DFT results

Task: estimate the r2SCAN+rVV10 result for a neutral Te atom on Si's site in clean Si(111)-(2×2) with adatoms (cell cross-section 1.54 nm² parallel to the surface) (remark: this method missed its lab check; includes a rearrangement of the surface).
Answer: energy change on moving the atom from the sixth atomic layer into an adatom's place, negative if favourable -2.99 eV, E_seg (layer 6 → layer 1, site beneath an adatom), negative if favorable -1.99 eV, ΔE_seg(6→1, 3-fold site), negative = favourable -2.49 eV, energy change on moving the atom from the sixth layer to the second layer -1.06 eV and segregation energy from the 6th to the 3rd atomic layer, negative if favorable -0.72 eV

Q: What does r2SCAN+rVV10 give for a neutral S atom on Si's site in clean Si(111)-(2×2) with adatoms (cell cross-section 1.54 nm² parallel to the surface) (remark: this method missed its lab check; includes a rearrangement of the surface; the dopant has lost some of that site's bonds)?
A: The energy change on moving the atom from the sixth atomic layer into an adatom's place, negative if favourable is -1.76 eV.